compound & system & method & remark & reaction barrier from the adsorbed state [eV] & saddle-point energy relative to the isolated reactants [eV] \\
\hline
disordered RuO2 layer on Ru(0001), with 3.8 OH per nm² (a model of ruthenium's native oxide) & reaction C3H9Si* + H2O → C3H10OSi + H* at a full inhibitor layer of (dimethylamino)trimethylsilane (bound by SiMe3(NMe2) + H* → SiC3H9* + C2H7N; 2.5 per nm²), 1.57 nm² cell & rev-vdW-DF2//r²SCAN+rVV10 & r2SCAN+rVV10 missed its lab check on layers' densities and losses; a higher saddle may lie on the way; a lower path may exist; its electronic state is in doubt; one patch of a glass that a learned potential made & 1.91 & 1.16 \\
α-cristobalite SiO2(101) with 4.9 single silanols per nm² & reaction Mo(CO)6 → Mo(CO)5* + CO, 1.63 nm² cell & ωB97M-V//r²SCAN+rVV10 & r2SCAN+rVV10 missed its lab check on barriers & 1.32 & 0.75 \\